Computed values

With r2SCANh, we obtain for DyO₄N (Aem2) (remark: 4f levels left out) a calculated minimum direct energy gap of 4.54 eV and a calculated band gap in the presence of spin-orbit coupling of 4.43 eV.